First-principles data

Tl<sub>2</sub>Sr(SeO<sub>4</sub>)<sub>2</sub> (space group No. 166), valence-band holes by HSE06+SOC -> 300 K Seebeck coefficient when doped to 1e+18 carriers per cubic centimeter 768 uV/K, 300 K Seebeck coefficient when doped to 1e+19 carriers per cubic centimeter 569 uV/K, 300 K Seebeck coefficient when doped to 1e+20 carriers per cubic centimeter 372 uV/K, 300 K Seebeck coefficient when doped to 1e+21 carriers per cubic centimeter 182 uV/K
Sr2ZnWO6 (space group I4/m), holes by HSE06+SOC -> 300 K Seebeck coefficient when doped to 1e+18 carriers per cubic centimeter 674 uV/K, 300 K Seebeck coefficient when doped to 1e+19 carriers per cubic centimeter 476 uV/K, 300 K Seebeck coefficient when doped to 1e+20 carriers per cubic centimeter 288 uV/K, 300 K Seebeck coefficient when doped to 1e+21 carriers per cubic centimeter 136 uV/K
zirconium tin oxide ZrSnO<sub>4</sub> (space group No. 119), valence-band holes by HSE06+SOC -> 300 K Seebeck coefficient when doped to 1e+18 carriers per cubic centimeter 700 uV/K, 300 K Seebeck coefficient when doped to 1e+19 carriers per cubic centimeter 502 uV/K, 300 K Seebeck coefficient when doped to 1e+20 carriers per cubic centimeter 308 uV/K, 300 K Seebeck coefficient when doped to 1e+21 carriers per cubic centimeter 149 uV/K
AlPSe4 (space group P-42c), electrons by HSE06+SOC -> 300 K Seebeck coefficient when doped to 1e+18 carriers per cubic centimeter -466 uV/K, 300 K Seebeck coefficient when doped to 1e+19 carriers per cubic centimeter -272 uV/K, 300 K Seebeck coefficient when doped to 1e+20 carriers per cubic centimeter -105 uV/K, 300 K Seebeck coefficient when doped to 1e+21 carriers per cubic centimeter -22 uV/K
Ba5Nb2O10 (space group Cmc21), electrons by HSE06+SOC -> 300 K Seebeck coefficient when doped to 1e+18 carriers per cubic centimeter -498 uV/K, 300 K Seebeck coefficient when doped to 1e+19 carriers per cubic centimeter -303 uV/K, 300 K Seebeck coefficient when doped to 1e+20 carriers per cubic centimeter -131 uV/K, 300 K Seebeck coefficient when doped to 1e+21 carriers per cubic centimeter -42 uV/K
strontium calcium bismuth sulfide Sr<sub>2</sub>Ca<sub>2</sub>Bi<sub>2</sub>S (space group No. 139), electron transport by HSE06+SOC -> 300 K Seebeck coefficient when doped to 1e+18 carriers per cubic centimeter -361 uV/K, 300 K Seebeck coefficient when doped to 1e+19 carriers per cubic centimeter -176 uV/K, 300 K Seebeck coefficient when doped to 1e+20 carriers per cubic centimeter -53 uV/K
LaCuSn (space group P63/mmc), holes by HSE06+SOC -> 300 K Seebeck coefficient when doped to 1e+21 carriers per cubic centimeter 3 uV/K
BaSb2B4O12 (space group C2/c), electrons by r2SCAN+SOC -> 300 K Seebeck coefficient when doped to 1e+21 carriers per cubic centimeter -19 uV/K